formula & symmetry & system & functional & remark & result & experiment \\
\hline
beta-Si3N4 & P63/m & Hg on Si's site, net spin 2 μB at charge 0 and 1 μB at charge -1 & hybrid DFT (HSE06) & - & E(-1/0) - E_VBM 0.90 eV; E_CBM - E(-1/0) 4.87 eV & - \\
vacancy of Pd in free-standing monolayer PdS2 (pentagonal) & - & - & rev-vdW-DF2 & such values missed their lab check & E(-2/-1) - E_VBM 2.01 eV; E_CBM - E(-2/-1) -0.72 eV; Fermi-level position of the -1/-2 charge-state transition, with the vacuum level as zero -3.77 eV & - \\
monoclinic HfO2 & P21/c & vanadium (V, which isn't a vacancy) on Hf's site & DD-RSH-CAM & less sure for a partly filled d or f shell; this method missed its lab check & E(0/+1) - E_VBM 1.76 eV; E_CBM - E(0/+1) 5.02 eV; E(-1/0) - E_VBM 2.56 eV; E_CBM - E(-1/0) 4.22 eV; E(-2/-1) - E_VBM 5.26 eV; E_CBM - E(-2/-1) 1.52 eV & - \\
silver atom replacing tungsten in a free-standing 2H-WS₂ monolayer & - & - & r2SCAN+rVV10 & such values missed their lab check & E(0/+1) - E_VBM 0.30 eV; E_CBM - E(0/+1) 1.67 eV; Fermi-level position of the +1/0 charge-state transition, with the vacuum level as zero -5.65 eV; E(-1/0) - E_VBM 1.32 eV; E_CBM - E(-1/0) 0.65 eV; Fermi-level position of the 0/-1 charge-state transition, with the vacuum level as zero -4.63 eV & - \\
diamond cubic Si & - & Na_Si & G0W0 from r2SCAN + r2SCAN relaxation energies & not converged with the cell's size; not checked against measurements & E(0/+1) - E_VBM 0.52 eV; E(-1/0) - E_VBM 1.08 eV & Si (Fd-3m): defect level below the conduction band = 0.0315 eV (for Na, donor, electrical) \\
3C-SiC & - & Au_C & hybrid DFT (HSE06) & spin-orbit coupling matters here, and is left out; less sure for a partly filled d or f shell & E(+2/+3) - E_VBM 1.26 eV; E_CBM - E(+2/+3) 0.96 eV; E(+1/+2) - E_VBM 1.66 eV; E_CBM - E(+1/+2) 0.56 eV & - \\
diamond-cubic Ge & Fd-3m & Rh on Ge's site, net spin 1 μB at charge 0 and 0 μB at charge -1 & DD-r2SCAN & - & E(-1/0) - E_VBM 0.46 eV; E_CBM - E(-1/0) 0.25 eV & - \\
alpha-GeTe & - & Ti_Ge & G0W0 from r2SCAN + r2SCAN+rVV10 relaxation energies & spin-orbit coupling matters here, and is left out; less sure for a partly filled d or f shell; a charge may not be stable; a doubtful quasiparticle; not converged with the cell's size; not checked against measurements & E(+1/+2) - E_VBM 0.28 eV & - \\
molybdenum atom replacing tellurium in a free-standing 2H-MoTe₂ monolayer & - & - & rev-vdW-DF2 & such values missed their lab check & E(-1/0) - E_VBM 0.89 eV; E_CBM - E(-1/0) 0.22 eV; Fermi-level position of the 0/-1 charge-state transition, with the vacuum level as zero -4.19 eV; E(-2/-1) - E_VBM 1.68 eV; E_CBM - E(-2/-1) -0.57 eV; Fermi-level position of the -1/-2 charge-state transition, with the vacuum level as zero -3.40 eV & - \\
wurtzite CdSe & P63mc & Br on Se's site & DD-RSH-CAM + a hydrogenic model with r2SCAN's band mass & spin-orbit coupling matters here, and is left out; this method missed its lab check & E(0/+1) - E_VBM 2.09 eV; E_CBM - E(0/+1) 0.02 eV & - \\
one excess Mg atom in hydrogenated a-Si with 10% H & - & ensemble mean over amorphous models, lowest-energy site in each & DD-PBE0 on r2SCAN geometries & not checked against measurements; a learned potential made the glass & E(0/+2) - E_VBM 0.35 eV & - \\
wurtzite GaN & - & (V_N + Hᵢ) complex, M_tot = 0 μ_B at q = +2, M_tot = 1 μ_B at q = +1 & DD-r2SCAN & one charge is never the lowest (negative U) & E(+1/+2) - E_VBM 2.73 eV; E_CBM - E(+1/+2) 0.96 eV & - \\
ZrO₂ & P4₂/nmc, No. 137 & Niᵢ & G0W0 from r2SCAN + r2SCAN relaxation energies & a lower state may be missing; less sure for a partly filled d or f shell; an unsure finite-size correction; a charge may not be stable; the host's gap may be too narrow; not converged with the cell's size; not checked against measurements & E(+3/+4) - E_VBM 1.70 eV & - \\
As₂Se₃ & C2/m, No. 12 & Tiᵢ & G0W0 from r2SCAN + r2SCAN+rVV10 relaxation energies & a lower state may be missing; the guest may have taken a host atom's site; less sure for a partly filled d or f shell; a charge may not be stable; not converged with the cell's size; not checked against measurements & E(+3/+4) - E_VBM 0.41 eV; E(+2/+3) - E_VBM 0.29 eV & - \\
N_O in low-density a-InGaZnO₄ (5.53 g/cm³) & - & in place of an O atom that had two Zn neighbors at 1.84 and 1.87 Å and one In neighbor at 2.11 Å & hybrid DFT (HSE06) & a learned potential made the glass; not checked against measurements, and a related check on crystals missed; one site in one model; may include the glass's own relaxation & E(-1/+1) - E_VBM 1.92 eV & - \\
titanium atom replacing molybdenum next to a missing sulfur atom in a free-standing 2H-MoS₂ monolayer & - & - & r2SCAN+rVV10 & such values missed their lab check & E(0/+1) - E_VBM -0.19 eV; E_CBM - E(0/+1) 1.96 eV; Fermi-level position of the +1/0 charge-state transition, with the vacuum level as zero -6.35 eV; E(-1/0) - E_VBM 0.84 eV; E_CBM - E(-1/0) 0.93 eV; Fermi-level position of the 0/-1 charge-state transition, with the vacuum level as zero -5.32 eV & - \\
N_O in amorphous In-Ga oxide (In:Ga = 1:2) & - & average over 3 sites with 1 In and 2 Ga in the first shell of the replaced oxygen & hybrid DFT (HSE06) & a learned potential made the glass; not checked against measurements, and a related check on crystals missed & E(-1/+1) - E_VBM 1.94 eV & - \\
one Cu interstitial in phosphorus-doped silica glass with one P per eight Si & - & ensemble mean over amorphous models, lowest-energy site in each & DD-PBE0 on r2SCAN geometries & not checked against measurements; the glass is a bond-switching model & E(+1/+2) - E_VBM 3.30 eV; E(-1/+1) - E_VBM 6.58 eV & - \\
rhombohedral YOF & R-3m, No. 166 & P_F & hybrid DFT (HSE06) & a charge may not be stable; the host's gap may be too narrow & E(-1/0) - E_VBM 4.12 eV; E_CBM - E(-1/0) 2.51 eV; E(-2/-1) - E_VBM 4.17 eV; E_CBM - E(-2/-1) 2.46 eV & - \\
zinc-blende GaP & - & Na_Ga & hybrid DFT (HSE06) & a less sure level & E(-1/0) - E_VBM 0.49 eV; E_CBM - E(-1/0) 1.77 eV & - \\
AlSb & F-43m & S on Sb's site & hybrid DFT (HSE06) & spin-orbit coupling matters here, and is left out; this method missed its lab check & E(0/+1) - E_VBM 1.50 eV; E_CBM - E(0/+1) 0.26 eV & AlSb (zinc-blende, F-43m): defect level below the conduction band = 146.5 meV (single crystal, for S, 10 K, donor, substitutional on Sb site; optical transition plus effective-mass 2P± binding energy, infrared absorption) \\
wurtzite CdS & P63mc & interstitial Zn & DD-RSH-CAM & a lower state may be missing; a charge may not be stable; this method missed its lab check & E(+1/+2) - E_VBM 2.29 eV; E_CBM - E(+1/+2) 0.52 eV; E(0/+1) - E_VBM 2.51 eV; E_CBM - E(0/+1) 0.30 eV & - \\
CuAu-I ordered InGaAs₂ & P-4m2, No. 115 & Nb_Ga, M_tot = 1 μ_B at q = +1, M_tot = 2 μ_B at q = 0 & hybrid DFT (HSE06) & - & E(0/+1) - E_VBM 0.39 eV; E_CBM - E(0/+1) 0.24 eV & - \\
B4 ZnO & - & N_O, M_tot = 2 μ_B at q = +1, M_tot = 1 μ_B at q = 0 & HISS & one charge is never the lowest (negative U); this method missed its lab check & E(0/+1) - E_VBM 0.87 eV; E_CBM - E(0/+1) 2.59 eV & - \\
single Mg atom adsorbed on a suspended 2H-WSe₂ monolayer & - & - & rev-vdW-DF2 & such values missed their lab check & E(0/+1) - E_VBM 0.30 eV; E_CBM - E(0/+1) 1.30 eV; Fermi-level position of the +1/0 charge-state transition, with the vacuum level as zero -5.02 eV & - \\
sapphire (Al₂O₃) & - & P_Al, M_tot = 1 μ_B at q = +1, M_tot = 0 μ_B at q = 0 & hybrid DFT (HSE06) & one charge is never the lowest (negative U) & E(0/+1) - E_VBM 4.38 eV; E_CBM - E(0/+1) 3.73 eV & - \\
HfZrO₄ & P-1, No. 2 & Taᵢ, atomically ordered alloy & G0W0 from r2SCAN + r2SCAN relaxation energies & a lower state may be missing; spin-orbit coupling matters here, and is left out; less sure for a partly filled d or f shell; the host's gap may be too narrow; not converged with the cell's size; not checked against measurements & E(+2/+3) - E_VBM 3.31 eV; E(+1/+2) - E_VBM 4.04 eV & - \\
h-BN & - & Tiᵢ & DD-RSH-CAM & a lower state may be missing; less sure for a partly filled d or f shell; this method missed its lab check & E(+1/+2) - E_VBM 2.54 eV; E_CBM - E(+1/+2) 4.19 eV; E(0/+1) - E_VBM 4.94 eV; E_CBM - E(0/+1) 1.79 eV; E(-1/0) - E_VBM 5.75 eV; E_CBM - E(-1/0) 0.98 eV & - \\
Al_i in a-C:H with 36 at.% H & - & ensemble mean over amorphous models, lowest-energy site in each & DD-PBE0 on r2SCAN geometries & not checked against measurements; the glass is a bond-switching model; an electronic state is unsure; charge or spin leaves the guest in some cells & E(0/+1) - E_VBM 1.33 eV & - \\
α-quartz SiO₂ & P3₂21, No. 154 & (Al_Si + V_O) complex, ground-state configuration in each charge state & DD-r2SCAN & its two charges lie on unlike sites or axes; not checked against measurements & E(-1/+1) - E_VBM 5.72 eV; pressure coefficient of the energy separation from the VBM up to the (+1/-1) level -2 meV/GPa; d(EC − ET)/dp, +1/-1 level 131 meV/GPa & - \\
Pt vacancy in freestanding monolayer 1T-PtSe₂ & - & - & r2SCAN+rVV10 + SOC & an unsure charge correction; such values missed their lab check & E(-2/-1) - E_VBM 1.96 eV; E_CBM - E(-2/-1) -0.57 eV; Fermi-level position of the -1/-2 charge-state transition, with the vacuum level as zero -3.79 eV & - \\
Pb₂ZrTiO₆ & R3m, No. 160 & Ruᵢ & r2SCAN with HSE06 band edges & a lower state may be missing; less sure for a partly filled d or f shell; the host's gap is unsure & E(+2/+4) - E_VBM 1.33 eV; E_CBM - E(+2/+4) 2.55 eV; E(+1/+2) - E_VBM 2.16 eV; E_CBM - E(+1/+2) 1.71 eV; E(0/+1) - E_VBM 2.59 eV; E_CBM - E(0/+1) 1.29 eV & - \\